DFT results

Task: estimate the GGA-PBEsol result for a neutral Al-on-Ga antisite in Au3GaAl2 (P21/m) (24-atom cell).
Answer: electronic density of states near the Fermi level (within about 0.4 eV) 0.269 states/eV per atom

Q: What does r²SCAN+SOC give for Au at the Pd position in PdCuIn4 (No. 97) (dopant: Au, 12.5%)?
A: The electronic density of states near the Fermi level (within about 0.4 eV) is 0.385 states/eV per atom.

Task: estimate the GGA-PBEsol result for a neutral Au interstitial in Pd3Au8 (C2/m) (33-atom cell).
Answer: electronic density of states near the Fermi level (within about 0.4 eV) 0.352 states/eV per atom

Q: What does rMS-RPBEl give for γ-CuTi-type TiAg?
A: The electronic density of states near the Fermi level (within about 0.4 eV) is 0.531 states/eV per atom.

Q: What does SCAN give for HfTiBr6 (P-31m)?
A: The electronic density of states near the Fermi level (within about 0.4 eV) is 0.417 states/eV per atom and the spin polarisation of the electronic states near the Fermi level is 68.54 %.

Task: estimate the DFT-LDA result for Sc2InSe (R-3m).
Answer: electronic density of states near the Fermi level (within about 0.4 eV) 0.525 states/eV per atom

Q: What does HSE06 hybrid DFT give for neutral In on the Ag site in AgIn2Sn2 (No. 107) (25-atom supercell)?
A: The electronic density of states near the Fermi level (within about 0.4 eV) is 0.424 states/eV per atom.

Task: estimate the r²SCAN+SOC result for Ga at the Al position in ZrNbAlC (No. 186) (1 out of 8).
Answer: electronic density of states near the Fermi level (within about 0.4 eV) 0.334 states/eV per atom